When SrMgBr4 [P2/m, #10] is calculated with r²SCAN+rVV10, the electron mass within layers is 0.35 m_e, the electron density of states mass is 0.39 m_e, the effective density of conduction states at 300 K is 6.1e+18 per cm³, the distance to the next conduction band is 0.89 eV, the hole mass is 1.3 m_e and the hole mass within layers is 3.5 m_e.